Computed values

Within GW (G₀W₀@r²SCAN), double perovskite Ba₂ScNbO₆ is found to have a calculated minimum direct band gap of 4.64 eV, a quasiparticle residue at the top of the valence band of 0.75, a Z factor at the conduction band edge of 0.80, a calculated SOC-corrected band gap of 4.61 eV and a calculated minimum vertical band gap in the presence of SOC of 4.61 eV. Zr₅Sn₄ in P6₃/mcm, No. 193 was studied in r2SCAN, where its (ρλ)_max (worst transport axis) equals 31.9 ×10⁻¹⁶ Ω m².